First-principles data

Crystal & Space group & System & Theory & Remark & Result \\
\hline
Zr adatom on C49 ZrSi2(001) (Si/Zr-terminated) & - & ideal, unreconstructed surface & r²SCAN & this method missed its lab check on pure metals' adatoms; its lowest form is Zr on Si's site plus Si adatom; a lower path may exist; uses lower magnetic states in which it wasn't relaxed; this ideal face wouldn't be stable in equilibrium & hopping barrier across [100] measured from the deepest metastable state on the hop path 3.14 eV; transition state energy E_TS across [100] with the unreconstructed defect as the energy zero 3.20 eV \\
Ru2Si & Pnma, #62 & Ru_Si–V_Si defect complex & RPBE & the same calculation in r2SCAN missed its lab check on diffusion in compounds; its lowest form is Ru vacancy plus 2 × Ru on Si's site; a lower path may exist & b-direction migration barrier E_m (reference: lowest metastable intermediate on the path) 2.95 eV; E_sp − E_unrec (∥ b), saddle point minus unreconstructed defect 2.88 eV; migration energy along the c axis 3.49 eV; E_a of diffusion along [001], formation energy included, stoichiometric material at 300 °C 6.45 eV; migration energy along c, referenced to the lowest-energy metastable state on the migration path 3.23 eV; transition-state energy for migration along the c axis, referenced to the unreconstructed defect 2.95 eV \\